ErMoO$_{4}$Cl [C2/m], oxygen-site fluorine, crystallographic position 8j, x/a = 0.2, y/b = 0.31, z/c = 0.15 / r2SCAN with HSE06 band edges / no. of unpaired e⁻ (charge +1): 0.00 / no. of unpaired e⁻ (charge 0): 1
ordered Mg$_{0.8}$Cd$_{0.2}$S [I$\bar{4}$m2], cadmium-on-magnesium antisite defect, 4e (0, 0, 0.2), under optimal growth conditions for forming this defect / r2SCAN with HSE06 band edges / defect formation energy at mid-gap: -0.02 eV
ordered Hg$_{0.25}$Cd$_{0.75}$S [P$\bar{4}$3m], interstitial hydrogen / hybrid DFT (HSE06) / trap level E$_{t}$ − E$_{v}$ (+/0): 1.65 eV / donor ionization energy (+/0): 0.01 eV
molybdenite (MoS$_{2}$) [P6$_{3}$/mmc], molybdenum monovacancy / hybrid DFT (HSE06) (remark: shallow levels aren't counted) / highest stable charge state: 0 e
diamond cubic Si [Fd$\bar{3}$m], germanium-vacancy complex / hybrid DFT (HSE06) (remark: the host may rearrange around Ge_Si–v_Si(-2); shallow levels aren't counted) / min. stable charge state: -2 e
Sr$_{3}$GeO$_{5}$ [P4/ncc], oxygen-site chlorine, growth environment most conducive to this defect, lattice site 4c (0.25, 0.25, 0.29) / r2SCAN with HSE06 band edges (remark: further charges may be stable) / defect formation energy at mid-gap: -0.18 eV
cubic quadruple perovskite LaMn$_{7}$O$_{12}$ / DFT (r2SCAN) / calculated bandgap: 0.0 eV
T2-MgAl$_{2}$C$_{2}$, magnesium-site scandium, under the most favorable growth conditions for the defect / r2SCAN with HSE06 band edges (remark: further charges may be stable) / defect formation energy at mid-gap: 0.59 eV
CoRu [Pmma], neutral cobalt monovacancy, Co-rich growth conditions / DFT (r2SCAN) / energy of formation: 1.8 eV
(100) NdAuAl surface [Pnma], outermost layer Nd, subsurface Al / DFT (r2SCAN) / vacuum work function: 2.4 eV
NaCl-type LaP, lanthanum-site terbium, under the most favorable growth conditions for the defect / r2SCAN+rVV10 with HSE06 band edges / defect formation energy at mid-gap: 0.24 eV
Ca5Ga6O14 [Cmc21], O vacancy, site 8b at 0.16 0.15 0.91 / DD-RSH-CAM (remark: further charges may be stable) / trap level E$_{t}$ − E$_{v}$ (2+/0): 4.38 eV / trap depth E$_{c}$ − E$_{t}$ (2+/0): 2.42 eV
HgTe [P3221], Hg vacancy, in the growth that favours it most / r2SCAN+rVV10 with HSE06 band edges / formation energy at the VBM for charge state +2: 0.95 eV / formation energy at the VBM for charge state +1: 1.42 eV / formation energy at the VBM for charge state 0: 0.79 eV / formation energy at the VBM for charge state -2: 1.34 eV
C12H22CaO14 [C2], (101) surface, ending in H (out of HO2) over O, H, 2 H, 2 O (out of HO2) and H / r2SCAN+rVV10 / vertical relaxation of surface hydrogen (negative towards the centre of the slab): -0.41 Å
Mg$_{6}$SnO$_{8}$ [Fm$\bar{3}$m] / DFT (r2SCAN) / ΔH$_{f}$: -2.7 eV atom⁻¹
Sc$_{2}$SeS$_{2}$ [Immm] / DFT (r2SCAN) / volume per atom: 23 Å^3/atom
BaNi$_{0.25}$Co$_{0.75}$O$_{3}$ [P6$_{3}$/mmc], random-alloy phase / r2SCAN+U / volume per atom: 13 Å^3/atom
BaCaCrF7 [P2/c], (111) surface, ending in 4 F over 3 F / r2SCAN+U / γ$_{surf}$: 0.5 J m⁻²
AgMgAsO$_{4}$ [I$\bar{4}$], magnesium-on-arsenic antisite defect, Δμ from equilibrium with the host's decomposition products / r2SCAN with HSE06 band edges (remark: further charges may be stable) / formation energy at the VBM for charge state 0: 6.21 eV / formation energy at the VBM for charge state -1: 7.98 eV / formation energy at the VBM for charge state -2: 10.96 eV / formation energy at the VBM for charge state -3: 15.17 eV
(01$\bar{1}$2) Tl$_{6}$TeO$_{6}$ surface [R$\bar{3}$], outermost layer TlO, subsurface Tl, from the bulk band edges / DFT (r2SCAN) / ionisation energy: 4.8 eV
wurtzite-kesterite Ag$_{2}$ZnSiS$_{4}$, silver-on-zinc antisite defect / hybrid DFT (HSE06) (remark: further charges may be stable) / acceptor ionization energy (0/−): 0.56 eV / trap depth E$_{c}$ − E$_{t}$ (0/−): 2.40 eV
SrCu2GeSi [I4mm], (103) surface, ending in Cu over Si / DFT (r2SCAN) / vacuum work function: 3.5 eV
U2RhIn8 [P4/mmm], (113) surface, ending in 2 In over UIn / DFT (r2SCAN) / γ$_{surf}$: 1.0 J m⁻²
Cu$_{2}$WO$_{4}$ [P$\bar{1}$], copper-site magnesium, Wyckoff 2i, x = 0.22, y = 0.7, z = 0.4, growth conditions giving the defect its lowest formation energy / r2SCAN with HSE06 band edges (remark: further charges may be stable) / defect formation energy at mid-gap: 1.45 eV
LaNiO2(O2) [P-1], (011) surface, ending in O over O, from the bulk band edges / hybrid DFT (HSE06) / electron affinity: 5.2 eV
(10$\bar{1}$4) double perovskite La$_{2}$CoFeO$_{6}$ surface [R$\bar{3}$], outermost layer 2 O, subsurface La$_{2}$CoFeO$_{2}$ / r2SCAN+U / γ$_{surf}$: 1.3 J m⁻²
(21$\bar{1}$) Zn$_{3}$(HPO$_{4}$)(SeO$_{3}$)$_{2}$·H$_{2}$O surface [P$\bar{1}$], outermost layer O, subsurface HO$_{8}$Se / DFT (r2SCAN) / offset of occupied surface levels above the VB edge: 0.76 eV / onset of empty surface states below the bulk CB edge: 1.83 eV / isotropic surface stress f (tensile positive): 0.4 N/m
(10$\bar{1}$1) Ag$_{7}$ZnF$_{12}$ surface [R$\bar{3}$], outermost layer a half layer of Ag, subsurface F / DFT (r2SCAN) / vacuum work function: 5.9 eV
theta-Al$_{2}$O$_{3}$, oxygen-site nitrogen next to aluminum-site silicon / hybrid DFT (HSE06) / spin magnetic moment in the +2 charge state: 0 μB / spin magnetic moment in the +1 charge state: 1 μB / spin magnetic moment in the 0 charge state: 0 μB
4H-SiC [P63mc], B on Si's site next to Be on Si's site / hybrid DFT (HSE06) / spin magnetic moment in the 0 charge state: 1 μB / spin magnetic moment in the -1 charge state: 0 μB / spin magnetic moment in the -2 charge state: 1 μB / spin magnetic moment in the -3 charge state: 0 μB
(110) Y$_{2}$FeC$_{4}$ surface [Ibam], outermost layer Y, subsurface C / DFT (r2SCAN) / γ$_{surf}$: 2.1 J m⁻²
AlGeTe$_{3}$ [P$\bar{3}$1m] / r2SCAN+rVV10 / energy cost of exfoliation per unit area (ΔE$_{exf}$): 15.9 meV Å⁻² / exfoliation energy per atom: 66 meV/atom / E$_{exf}$ (lower-energy stacking): 17.0 meV Å⁻²